Relaxed structures from a DFT study of NbCl5 adsorbed on Si-terminated NbSi2(10-12) precovered with 6.5 CH3 per nm²

They can include metastable forms and reference structures, such as a clean host or a free molecule. Learned potentials proposed many of the starting structures, and made any amorphous part.

A slab (C10Cl5H30Nb28Si60), relaxed in rev-vdW-DF2 with the first 45 atoms held:
133
Lattice="14.3393 0 0 -4.658 10.7008 0 0 0 27.5" pbc="T T F"
Si 10.837 1.617 6
Si 6.56 2.243 6.037
Si -0.275 5.184 6
Si 9.787 5.81 6.037
Si 2.952 8.751 6
Si -1.325 9.377 6.037
Si 13.782 0.504 6.487
Si 2.67 4.071 6.487
Si 5.897 7.638 6.487
Nb 8.364 0.541 6.881
Si 4.105 1.081 6.863
Nb 11.592 4.108 6.881
Si 7.332 4.648 6.863
Nb 0.479 7.674 6.881
Si 10.559 8.215 6.863
Nb 0.284 2.986 7.313
Nb 3.511 6.553 7.313
Nb 6.738 10.12 7.313
Nb 1.702 0.082 7.744
Nb 4.929 3.648 7.744
Nb 8.156 7.215 7.744
Si 9.119 3.031 7.763
Si -1.993 6.598 7.763
Si 1.234 10.165 7.763
Si 12.238 1.901 8.138
Si 1.126 5.468 8.138
Si 4.353 9.035 8.138
Si 6.803 2.023 8.588
Si 2.526 2.649 8.626
Si 10.03 5.59 8.588
Si 5.753 6.216 8.626
Si -1.082 9.157 8.588
Si 8.981 9.783 8.626
Si 9.748 0.911 9.076
Si -1.364 4.478 9.076
Si 1.863 8.045 9.076
Nb 4.331 0.947 9.47
Si 0.071 1.487 9.451
Nb 7.558 4.514 9.47
Si 3.298 5.054 9.451
Nb 10.785 8.081 9.47
Si 6.525 8.621 9.451
Nb 10.589 3.393 9.901
Nb -0.523 6.96 9.901
Nb 2.704 10.526 9.901
Nb 12.008 0.461 10.286
Si 5.125 3.427 10.35
Nb 0.888 4.075 10.339
Nb 4.128 7.637 10.278
Si -2.798 10.582 10.323
Si 8.328 7.013 10.373
Si 8.212 2.283 10.708
Si 11.441 5.872 10.719
Si 0.332 9.439 10.67
Si 1.726 6.622 11.126
Si 2.712 2.437 11.224
Si 12.822 3.125 11.178
Si 5.901 5.924 11.165
Si 4.949 10.219 11.165
Si 9.233 9.562 11.319
Si 8.996 4.879 11.627
Si 5.742 1.342 11.833
Si -2.216 8.514 11.781
Nb 0.309 1.452 11.938
Nb 3.481 4.952 11.992
Nb 6.713 8.562 12.005
Si 10.459 1.873 12.13
Si -0.634 5.382 12.24
Si 2.51 8.963 12.171
Nb 3.404 0.222 12.36
Nb 6.639 3.763 12.553
Nb 9.777 7.301 12.572
Si 12.396 0.47 12.805
Nb 8.031 0.802 12.805
Si 4.361 7.278 12.82
Nb 0.111 7.982 12.75
Nb 11.182 4.453 12.938
Si 4.148 2.759 13.146
Si 1.16 3.882 13.206
Si 7.206 6.39 13.153
Si -3.57 10.061 13.326
Si -2.114 6.785 13.485
Si 13.051 2.647 13.709
Si 9.009 2.929 13.724
Si 2.097 6.502 13.722
Si 1.06 10.245 13.669
Si 4.499 9.367 13.785
H 7.119 8.873 14.106
C 7.417 9.956 14.219
H 3.372 0.642 14.515
C 3.641 1.732 14.662
H 8.367 9.86 14.759
Nb 8.616 5.162 14.882
H -0.232 7.963 14.91
H 6.689 10.411 14.898
H 8.169 0.754 14.979
C -1.188 7.366 15.044
H 2.764 2.163 15.147
Cl 6.469 3.643 15.088
Cl 9.66 7.42 15.102
C 8.844 1.642 15.167
C 1.157 3.838 15.156
C -3.534 10.205 15.249
H 4.474 1.718 15.376
Cl 11.031 4.651 15.431
Cl 6.575 6.659 15.358
H 1.245 0.577 15.455
H 9.817 1.242 15.477
H 0.94 2.82 15.498
C 12.89 2.15 15.565
H 2.13 4.143 15.558
H 0.381 4.493 15.579
H -0.891 6.471 15.61
C 2.382 6.569 15.616
C 1.118 10.34 15.595
H -1.826 7.989 15.681
C 4.594 9.178 15.702
H -2.653 9.69 15.659
H 13.581 1.336 15.822
H 11.861 1.817 15.763
H 9.932 9.843 15.805
H 3.249 5.973 15.94
H 2.571 7.619 15.872
H 1.752 9.512 15.943
H 6.182 0.577 16.002
H 8.362 2.147 16.014
H 4.58 8.124 15.995
H 0.115 10.181 16.018
H 5.504 9.621 16.129
H -1.258 3.002 16.229
H 1.495 6.252 16.179
H 3.742 9.691 16.168
Cl 8.521 4.945 17.28

A slab (C10Cl5H30Nb28Si60), relaxed in rev-vdW-DF2 with the first 45 atoms held:
133
Lattice="14.3393 0 0 -4.658 10.7008 0 0 0 27.5" pbc="T T F"
Si 10.837 1.617 6
Si 6.56 2.243 6.037
Si -0.275 5.184 6
Si 9.787 5.81 6.037
Si 2.952 8.751 6
Si -1.325 9.377 6.037
Si 13.782 0.504 6.487
Si 2.67 4.071 6.487
Si 5.897 7.638 6.487
Nb 8.364 0.541 6.881
Si 4.105 1.081 6.863
Nb 11.592 4.108 6.881
Si 7.332 4.648 6.863
Nb 0.479 7.674 6.881
Si 10.559 8.215 6.863
Nb 0.284 2.986 7.313
Nb 3.511 6.553 7.313
Nb 6.738 10.12 7.313
Nb 1.702 0.082 7.744
Nb 4.929 3.648 7.744
Nb 8.156 7.215 7.744
Si 9.119 3.031 7.763
Si -1.993 6.598 7.763
Si 1.234 10.165 7.763
Si 12.238 1.901 8.138
Si 1.126 5.468 8.138
Si 4.353 9.035 8.138
Si 6.803 2.023 8.588
Si 2.526 2.649 8.626
Si 10.03 5.59 8.588
Si 5.753 6.216 8.626
Si -1.082 9.157 8.588
Si 8.981 9.783 8.626
Si 9.748 0.911 9.076
Si -1.364 4.478 9.076
Si 1.863 8.045 9.076
Nb 4.331 0.947 9.47
Si 0.071 1.487 9.451
Nb 7.558 4.514 9.47
Si 3.298 5.054 9.451
Nb 10.785 8.081 9.47
Si 6.525 8.621 9.451
Nb 10.589 3.393 9.901
Nb -0.523 6.96 9.901
Nb 2.704 10.526 9.901
Nb 12.008 0.462 10.286
Si 5.125 3.427 10.35
Nb 0.887 4.075 10.338
Nb 4.128 7.636 10.278
Si -2.798 10.582 10.323
Si 8.328 7.013 10.373
Si 8.212 2.283 10.708
Si 11.441 5.872 10.719
Si 0.332 9.439 10.671
Si 1.725 6.622 11.126
Si 2.713 2.437 11.223
Si 12.822 3.125 11.178
Si 5.902 5.924 11.165
Si 4.949 10.219 11.165
Si 9.234 9.562 11.319
Si 8.995 4.879 11.626
Si 5.74 1.342 11.833
Si -2.217 8.514 11.78
Nb 0.309 1.452 11.939
Nb 3.481 4.952 11.991
Nb 6.713 8.561 12.006
Si 10.459 1.873 12.13
Si -0.635 5.383 12.24
Si 2.509 8.964 12.17
Nb 3.402 0.222 12.361
Nb 6.639 3.763 12.554
Nb 9.778 7.301 12.574
Si 12.397 0.47 12.805
Nb 8.028 0.803 12.804
Si 4.364 7.279 12.821
Nb 0.111 7.982 12.751
Nb 11.18 4.453 12.938
Si 4.146 2.759 13.147
Si 1.157 3.885 13.207
Si 7.207 6.39 13.155
Si -3.571 10.063 13.329
Si -2.114 6.785 13.487
Si 13.05 2.648 13.708
Si 9.006 2.932 13.721
Si 2.098 6.504 13.723
Si 1.058 10.245 13.671
Si 4.499 9.37 13.782
H 7.12 8.871 14.104
C 7.418 9.954 14.218
H 3.368 0.643 14.514
C 3.638 1.733 14.662
H 8.369 9.857 14.755
Nb 8.617 5.164 14.885
H -0.234 7.966 14.913
H 6.692 10.406 14.901
H 8.165 0.757 14.979
C -1.19 7.37 15.046
H 2.76 2.164 15.146
Cl 6.467 3.647 15.09
Cl 9.663 7.422 15.105
C 8.84 1.645 15.165
C 1.152 3.843 15.157
C -3.537 10.209 15.252
H 4.47 1.717 15.377
Cl 11.03 4.65 15.431
Cl 6.579 6.662 15.362
H 1.244 0.58 15.455
H 9.812 1.245 15.475
H 0.93 2.825 15.498
C 12.886 2.149 15.564
H 2.126 4.143 15.559
H 0.378 4.501 15.579
H -0.894 6.476 15.615
C 2.392 6.567 15.616
C 1.11 10.335 15.597
H -1.828 7.995 15.681
C 4.589 9.19 15.699
H -2.66 9.692 15.666
H 13.573 1.332 15.82
H 11.855 1.82 15.76
H 9.927 9.851 15.807
H 3.253 5.96 15.934
H 2.595 7.614 15.872
H 1.725 9.494 15.946
H 6.189 0.563 16.009
H 8.358 2.151 16.012
H 4.614 8.137 15.996
H 0.102 10.192 16.015
H 5.476 9.671 16.133
H -1.26 2.999 16.23
H 1.504 6.261 16.183
H 3.714 9.67 16.155
Cl 8.523 4.947 17.283

A slab (C10Cl5H30Nb28Si60), relaxed in rev-vdW-DF2 with the first 45 atoms held:
133
Lattice="14.3393 0 0 -4.658 10.7008 0 0 0 27.5" pbc="T T F"
Si 10.837 1.617 6
Si 6.56 2.243 6.037
Si -0.275 5.184 6
Si 9.787 5.81 6.037
Si 2.952 8.751 6
Si -1.325 9.377 6.037
Si 13.782 0.504 6.487
Si 2.67 4.071 6.487
Si 5.897 7.638 6.487
Nb 8.364 0.541 6.881
Si 4.105 1.081 6.863
Nb 11.592 4.108 6.881
Si 7.332 4.648 6.863
Nb 0.479 7.674 6.881
Si 10.559 8.215 6.863
Nb 0.284 2.986 7.313
Nb 3.511 6.553 7.313
Nb 6.738 10.12 7.313
Nb 1.702 0.082 7.744
Nb 4.929 3.648 7.744
Nb 8.156 7.215 7.744
Si 9.119 3.031 7.763
Si -1.993 6.598 7.763
Si 1.234 10.165 7.763
Si 12.238 1.901 8.138
Si 1.126 5.468 8.138
Si 4.353 9.035 8.138
Si 6.803 2.023 8.588
Si 2.526 2.649 8.626
Si 10.03 5.59 8.588
Si 5.753 6.216 8.626
Si -1.082 9.157 8.588
Si 8.981 9.783 8.626
Si 9.748 0.911 9.076
Si -1.364 4.478 9.076
Si 1.863 8.045 9.076
Nb 4.331 0.947 9.47
Si 0.071 1.487 9.451
Nb 7.558 4.514 9.47
Si 3.298 5.054 9.451
Nb 10.785 8.081 9.47
Si 6.525 8.621 9.451
Nb 10.589 3.393 9.901
Nb -0.523 6.96 9.901
Nb 2.704 10.526 9.901
Nb 12.015 0.48 10.326
Nb 0.883 4.071 10.28
Nb 4.121 7.601 10.297
Si -2.8 10.567 10.315
Si 5.125 3.439 10.351
Si 8.314 7.003 10.359
Si 8.213 2.294 10.689
Si 11.43 5.868 10.715
Si 0.321 9.438 10.682
Si 2.708 2.431 11.169
Si 12.824 3.092 11.169
Si 5.947 5.924 11.162
Si 1.736 6.672 11.188
Si 4.964 10.241 11.183
Si 9.203 9.552 11.338
Si 8.984 4.888 11.633
Si 5.729 1.339 11.813
Si -2.214 8.504 11.765
Nb 0.311 1.413 11.937
Nb 6.735 8.549 12.039
Si 10.422 1.878 12.127
Nb 3.461 4.94 12.052
Si -0.699 5.419 12.161
Si 2.505 8.988 12.22
Nb 3.366 0.234 12.359
Nb 9.784 7.289 12.546
Nb 6.63 3.785 12.573
Nb 8.007 0.867 12.791
Si 1.122 3.729 12.842
Si 4.512 7.384 12.826
Nb 0.074 7.988 12.771
Si 12.38 0.579 12.905
Nb 11.202 4.438 12.948
Si 4.129 2.704 13.106
Si 7.341 6.337 13.104
Si -3.601 10.015 13.314
Si -2.169 6.794 13.499
Si 8.972 3.044 13.672
Si 1.316 5.902 13.731
Si 4.488 9.486 13.744
Si 1.023 10.27 13.678
Si -1.117 2.802 13.761
H 3.904 5.074 14.148
H 7.165 8.923 14.143
C 4.146 6.174 14.252
C 7.365 10.03 14.3
H 3.219 0.728 14.562
C 3.471 1.823 14.662
H 5.092 6.125 14.821
H 8.164 0.838 14.921
H 3.4 6.628 14.915
H -0.303 8.04 14.913
H 8.284 9.983 14.9
H 2.538 2.307 14.984
C -1.292 7.49 15.038
H 6.566 10.4 14.957
C 8.795 1.762 15.122
Cl 6.337 3.732 15.117
Nb 8.577 5.198 15.093
Cl 9.671 7.421 15.105
C -3.615 10.236 15.232
H 1.008 0.619 15.39
H 9.784 1.414 15.453
H 4.214 1.865 15.469
Cl 11.03 4.63 15.453
C -0.837 2.543 15.641
C 1.364 5.511 15.619
H -1.945 8.198 15.557
C 4.457 9.142 15.626
C 1.106 10.514 15.584
H -1.065 6.66 15.719
H -2.675 9.874 15.671
H 9.907 9.777 15.799
H 6.048 0.831 15.885
H 0.227 2.376 15.857
H 2.161 4.79 15.855
H 0.406 5.058 15.912
H 5.301 8.507 15.925
H 3.53 8.594 15.856
H 12.935 1.671 16.003
H 8.27 2.236 15.959
H 1.86 9.822 15.986
H 0.139 10.265 16.049
Cl 6.861 6.729 16.064
H -1.176 3.413 16.218
H 1.514 6.417 16.227
H 4.466 10.062 16.226
Cl 8.629 4.473 17.383

A slab (C10Cl5H30Nb28Si60), relaxed in rev-vdW-DF2 with the first 45 atoms held:
133
Lattice="14.3393 0 0 -4.658 10.7008 0 0 0 27.5" pbc="T T F"
Si 10.837 1.617 6
Si 6.56 2.243 6.037
Si -0.275 5.184 6
Si 9.787 5.81 6.037
Si 2.952 8.751 6
Si -1.325 9.377 6.037
Si 13.782 0.504 6.487
Si 2.67 4.071 6.487
Si 5.897 7.638 6.487
Nb 8.364 0.541 6.881
Si 4.105 1.081 6.863
Nb 11.592 4.108 6.881
Si 7.332 4.648 6.863
Nb 0.479 7.674 6.881
Si 10.559 8.215 6.863
Nb 0.284 2.986 7.313
Nb 3.511 6.553 7.313
Nb 6.738 10.12 7.313
Nb 1.702 0.082 7.744
Nb 4.929 3.648 7.744
Nb 8.156 7.215 7.744
Si 9.119 3.031 7.763
Si -1.993 6.598 7.763
Si 1.234 10.165 7.763
Si 12.238 1.901 8.138
Si 1.126 5.468 8.138
Si 4.353 9.035 8.138
Si 6.803 2.023 8.588
Si 2.526 2.649 8.626
Si 10.03 5.59 8.588
Si 5.753 6.216 8.626
Si -1.082 9.157 8.588
Si 8.981 9.783 8.626
Si 9.748 0.911 9.076
Si -1.364 4.478 9.076
Si 1.863 8.045 9.076
Nb 4.331 0.947 9.47
Si 0.071 1.487 9.451
Nb 7.558 4.514 9.47
Si 3.298 5.054 9.451
Nb 10.785 8.081 9.47
Si 6.525 8.621 9.451
Nb 10.589 3.393 9.901
Nb -0.523 6.96 9.901
Nb 2.704 10.526 9.901
Nb 12.015 0.481 10.327
Nb 0.882 4.071 10.28
Nb 4.121 7.601 10.297
Si -2.801 10.567 10.315
Si 5.125 3.439 10.351
Si 8.315 7.003 10.359
Si 8.213 2.294 10.689
Si 11.43 5.868 10.716
Si 0.321 9.438 10.681
Si 2.708 2.431 11.169
Si 12.824 3.093 11.169
Si 5.945 5.923 11.161
Si 1.736 6.672 11.188
Si 4.964 10.241 11.183
Si 9.203 9.553 11.338
Si 8.985 4.888 11.632
Si 5.729 1.339 11.813
Si -2.215 8.504 11.765
Nb 0.311 1.413 11.937
Nb 6.734 8.549 12.039
Si 10.421 1.878 12.125
Nb 3.46 4.94 12.051
Si -0.7 5.419 12.16
Si 2.504 8.988 12.22
Nb 3.365 0.234 12.359
Nb 9.784 7.289 12.547
Nb 6.631 3.785 12.572
Nb 8.006 0.866 12.791
Si 1.122 3.729 12.842
Si 4.513 7.383 12.826
Nb 0.074 7.988 12.771
Si 12.38 0.581 12.906
Nb 11.202 4.439 12.949
Si 4.129 2.704 13.106
Si 7.339 6.339 13.103
Si -3.602 10.016 13.315
Si -2.168 6.795 13.499
Si 8.973 3.04 13.674
Si 1.314 5.902 13.731
Si 4.485 9.484 13.744
Si 1.022 10.27 13.678
Si -1.117 2.804 13.762
H 3.898 5.073 14.147
H 7.163 8.925 14.143
C 4.142 6.172 14.252
C 7.361 10.032 14.301
H 3.217 0.729 14.562
C 3.469 1.824 14.662
H 5.087 6.122 14.822
H 8.164 0.836 14.924
H 3.397 6.627 14.913
H -0.299 8.037 14.911
H 8.278 9.986 14.904
H 2.536 2.309 14.982
C -1.293 7.497 15.035
H 6.56 10.403 14.955
C 8.796 1.759 15.124
Cl 6.341 3.732 15.118
Nb 8.58 5.198 15.087
Cl 9.677 7.42 15.106
C -3.621 10.24 15.232
H 0.995 0.623 15.388
H 9.784 1.41 15.454
H 4.211 1.866 15.47
Cl 11.031 4.628 15.453
H -1.944 8.213 15.546
C -0.833 2.548 15.642
C 1.359 5.514 15.62
C 4.449 9.14 15.627
C 1.103 10.515 15.583
H -1.075 6.671 15.724
H -2.68 9.885 15.675
H 9.903 9.777 15.798
H 6.048 0.833 15.884
H 0.233 2.39 15.856
H 2.152 4.787 15.856
H 0.398 5.069 15.914
H 5.293 8.508 15.931
H 3.522 8.589 15.852
H 12.946 1.673 16.007
H 8.272 2.235 15.961
Cl 6.86 6.733 16.047
H 1.854 9.822 15.988
H 0.135 10.27 16.047
H -1.177 3.417 16.217
H 1.517 6.42 16.226
H 4.451 10.06 16.226
Cl 8.63 4.487 17.381

A slab (C10Cl5H30Nb28Si60, net moment 0.6 μB), relaxed in rev-vdW-DF2 with the first 45 atoms held:
133
Lattice="14.3393 0 0 -4.658 10.7008 0 0 0 27.5" pbc="T T F"
Si 10.837 1.617 6
Si 6.56 2.243 6.037
Si -0.275 5.184 6
Si 9.787 5.81 6.037
Si 2.952 8.751 6
Si -1.325 9.377 6.037
Si 13.782 0.504 6.487
Si 2.67 4.071 6.487
Si 5.897 7.638 6.487
Nb 8.364 0.541 6.881
Si 4.105 1.081 6.863
Nb 11.592 4.108 6.881
Si 7.332 4.648 6.863
Nb 0.479 7.674 6.881
Si 10.559 8.215 6.863
Nb 0.284 2.986 7.313
Nb 3.511 6.553 7.313
Nb 6.738 10.12 7.313
Nb 1.702 0.082 7.744
Nb 4.929 3.648 7.744
Nb 8.156 7.215 7.744
Si 9.119 3.031 7.763
Si -1.993 6.598 7.763
Si 1.234 10.165 7.763
Si 12.238 1.901 8.138
Si 1.126 5.468 8.138
Si 4.353 9.035 8.138
Si 6.803 2.023 8.588
Si 2.526 2.649 8.626
Si 10.03 5.59 8.588
Si 5.753 6.216 8.626
Si -1.082 9.157 8.588
Si 8.981 9.783 8.626
Si 9.748 0.911 9.076
Si -1.364 4.478 9.076
Si 1.863 8.045 9.076
Nb 4.331 0.947 9.47
Si 0.071 1.487 9.451
Nb 7.558 4.514 9.47
Si 3.298 5.054 9.451
Nb 10.785 8.081 9.47
Si 6.525 8.621 9.451
Nb 10.589 3.393 9.901
Nb -0.523 6.96 9.901
Nb 2.704 10.526 9.901
Si 5.098 3.435 10.323
Nb 0.902 4.069 10.284
Si 8.321 7 10.334
Nb 4.12 7.618 10.272
Si -2.813 10.564 10.329
Nb 12.013 0.519 10.39
Si 8.169 2.31 10.686
Si 11.434 5.845 10.721
Si 0.313 9.435 10.698
Si 12.863 3.104 11.108
Si 1.734 6.633 11.142
Si 2.728 2.427 11.234
Si 5.961 6.002 11.25
Si 4.98 10.223 11.21
Si 9.143 9.57 11.286
Si 5.677 1.343 11.769
Si 8.94 4.899 11.803
Si -2.19 8.468 11.779
Nb 0.316 1.422 11.973
Si 10.301 1.868 12.039
Nb 3.505 4.94 11.988
Nb 6.704 8.478 11.993
Si -0.676 5.426 12.123
Si 2.529 8.98 12.171
Nb 3.331 0.213 12.426
Nb 6.569 3.783 12.431
Nb 9.798 7.332 12.45
Nb 7.936 0.819 12.79
Nb 11.278 4.308 12.845
Nb 0.115 7.94 12.802
Si 1.183 3.968 12.853
Si 4.321 7.274 12.853
Si 12.348 1.266 13.154
Si 4.159 2.74 13.207
Si 7.409 6.307 13.235
Si -3.713 9.901 13.19
Si 8.915 3.104 13.573
Si -2.168 6.677 13.56
Si 0.991 10.282 13.552
Si 4.615 9.438 13.738
Si 1.963 6.306 13.759
Si -0.827 3.258 13.951
H 6.294 4.232 14.549
H 3.037 0.718 14.575
H 9.563 7.822 14.555
H 7.12 9.996 14.643
C 3.369 1.797 14.696
C 6.662 5.3 14.698
C 9.955 8.888 14.674
C 11.849 0.391 14.771
H 7.599 0.841 14.899
H 10.891 4.352 14.928
H -0.187 7.894 14.9
C 6.558 0.385 15.039
H 2.446 2.32 14.991
H 10.869 0.743 15.127
C 9.905 3.784 15.066
H 5.762 5.827 15.052
C -1.195 7.372 15.051
H 9.097 9.416 15.108
H -3.594 8.8 15.431
H 5.977 1.202 15.482
H 7.387 5.228 15.52
H 12.6 0.58 15.552
H 4.054 1.764 15.555
H 9.32 4.51 15.647
C 2.29 5.919 15.606
H -1.765 8.101 15.64
C 4.657 9.098 15.629
H 10.187 2.945 15.721
H 2.923 5.025 15.722
H -0.941 6.524 15.705
C -0.511 3.062 15.822
H 2.078 10.31 15.797
H 5.466 8.395 15.88
H 3.702 8.648 15.939
H 0.146 2.206 16.041
H 1.342 5.753 16.143
H 2.797 6.769 16.088
H -0.029 3.971 16.215
H 4.809 10.019 16.21
H 12.885 2.921 16.37
Cl 7.864 7.522 17.21
Cl 10.863 6.417 17.526
Cl -2.561 9.516 17.835
Cl 8.724 10.483 18.146
Nb 9.77 8.376 18.292
Cl 9.63 7.959 20.502

A slab (C10Cl5H30Nb28Si60), relaxed in rev-vdW-DF2 with the first 45 atoms held:
133
Lattice="14.3393 0 0 -4.658 10.7008 0 0 0 27.5" pbc="T T F"
Si 10.837 1.617 6
Si 6.56 2.243 6.037
Si -0.275 5.184 6
Si 9.787 5.81 6.037
Si 2.952 8.751 6
Si -1.325 9.377 6.037
Si 13.782 0.504 6.487
Si 2.67 4.071 6.487
Si 5.897 7.638 6.487
Nb 8.364 0.541 6.881
Si 4.105 1.081 6.863
Nb 11.592 4.108 6.881
Si 7.332 4.648 6.863
Nb 0.479 7.674 6.881
Si 10.559 8.215 6.863
Nb 0.284 2.986 7.313
Nb 3.511 6.553 7.313
Nb 6.738 10.12 7.313
Nb 1.702 0.082 7.744
Nb 4.929 3.648 7.744
Nb 8.156 7.215 7.744
Si 9.119 3.031 7.763
Si -1.993 6.598 7.763
Si 1.234 10.165 7.763
Si 12.238 1.901 8.138
Si 1.126 5.468 8.138
Si 4.353 9.035 8.138
Si 6.803 2.023 8.588
Si 2.526 2.649 8.626
Si 10.03 5.59 8.588
Si 5.753 6.216 8.626
Si -1.082 9.157 8.588
Si 8.981 9.783 8.626
Si 9.748 0.911 9.076
Si -1.364 4.478 9.076
Si 1.863 8.045 9.076
Nb 4.331 0.947 9.47
Si 0.071 1.487 9.451
Nb 7.558 4.514 9.47
Si 3.298 5.054 9.451
Nb 10.785 8.081 9.47
Si 6.525 8.621 9.451
Nb 10.589 3.393 9.901
Nb -0.523 6.96 9.901
Nb 2.704 10.526 9.901
Si 5.074 3.427 10.297
Nb 0.892 4.112 10.344
Si 8.299 7.022 10.302
Nb 4.117 7.62 10.301
Nb 12.01 0.513 10.407
Si -2.794 10.575 10.352
Si 8.194 2.264 10.701
Si 11.394 5.858 10.689
Si 0.332 9.422 10.732
Si 2.73 2.427 11.084
Si 12.867 3.1 11.103
Si 1.758 6.668 11.138
Si 4.97 10.177 11.187
Si 5.933 5.999 11.27
Si 9.248 9.665 11.268
Si 5.769 1.25 11.745
Si 8.96 4.898 11.73
Si -2.215 8.493 11.922
Nb 0.371 1.484 12.016
Nb 3.518 4.894 11.974
Nb 6.81 8.46 12.035
Si 10.333 1.855 12.067
Si -0.888 5.493 12.071
Si 2.569 8.892 12.108
Nb 6.593 3.721 12.342
Nb 9.678 7.357 12.383
Nb 3.358 0.253 12.473
Nb 11.25 4.329 12.804
Nb 0.138 7.898 12.834
Nb 8.002 0.76 12.942
Si 4.323 7.249 13.03
Si 1.183 5.224 13.067
Si 4.377 2.706 13.152
Si 12.396 1.566 13.286
Si 7.368 6.099 13.29
Si -3.642 10.03 13.356
Si 8.898 3.172 13.5
Si 1.933 2.935 13.654
Si -2.409 6.743 13.689
Si 5.075 9.466 13.653
Si 0.864 10.325 13.701
Si -0.642 3.608 13.915
C 8.098 8.615 13.92
H 8.324 9.691 13.946
H 9.087 8.096 14.201
H 6.353 3.797 14.434
H 3.178 0.451 14.668
C 5.388 3.25 14.686
H 7.514 8.381 14.819
H 10.87 4.294 14.899
Nb 2.773 8.989 14.879
C 4.209 0.145 15.013
C 11.842 1.061 15.049
C 9.832 3.843 15.028
H 10.748 1.045 15.138
H 4.811 4.021 15.216
C 7.207 6.073 15.214
Cl 0.56 7.602 15.212
C -3.828 9.996 15.277
H 12.215 0.076 15.354
Cl 7.797 0.832 15.424
H 5.739 2.465 15.368
H 0.213 0.17 15.537
H 9.269 4.641 15.525
Cl 3.455 6.607 15.53
H 6.265 6.563 15.506
C 2.214 2.881 15.555
H 7.185 5.054 15.616
C -2.436 7.022 15.58
H -0.588 9.939 15.621
H 4.548 0.96 15.661
H 9.994 3.014 15.731
H 8.037 6.609 15.696
H 10.031 9.106 15.697
H 12.229 1.792 15.77
H 3.238 2.595 15.812
C -0.701 3.768 15.833
H -2.856 10.121 15.774
H 10.881 6.825 15.94
H -2.136 8.029 15.887
Cl 5.256 9.254 15.878
H 1.543 2.141 16.013
H 2.027 3.87 15.997
H -0.093 4.636 16.131
H -1.756 6.31 16.066
H 12.602 3.949 16.152
H -0.329 2.892 16.379
Cl 2.179 9.203 17.245
